compound  symmetry  case  theory  result  measured
Ni₅Co₂Fe₂  #12  -  PBEsol  density of states within about 0.2 eV of the Fermi energy 1.010 states/eV per atom; spin polarization ratio near the Fermi energy -66.93 %; largest local magnetic moment (spin contribution) 2.615 Bohr magnetons  -
In₂AuCuPd₆  #2  +0.8% isotropic strain within the (001) plane  r2SCAN  lattice parameter along the a axis 4.763 Å; unit-cell edge length b 7.698 Å; c lattice constant 9.410 Å; density 11.78 g/cm³; mean distance to the closest neighbouring atom 2.709 Å; shortest Cu nearest-neighbour distance 2.664 Å  -
AgF₂H  #166  -  HSE06  computed band gap 3.5 eV  -
SnMg₂O₄  #164  -  SCAN  directional harmonic mean hole mass ⟨1/mh*⟩⁻¹ 1.188 m0  -
NiFr₂F₅  #123  in the unit cell of Fr₂PdF₅  r2SCAN  mean distance to the closest neighbouring atom 2.207 Å; Ni-site bond length averaged over the 6 nearest neighbours 1.932 Å  -
Ag₆TaMg  #123  -  BLYP  formation energy 0.2 eV atom⁻¹  -
Chevrel-phase Mo₃S₄  -  uniaxially strained by -2.25% along [11̄00], zero transverse strain  HSE06  computed band gap 0.0 eV  unstrained Mo3S4 (Mo6PbS8 type, R-3): band gap = 0 eV (a metal, no gap)
Ga8Se5S3  P3m1  at 2 GPa  DD-r²SCANH  computed lowest direct bandgap 2.251 eV  -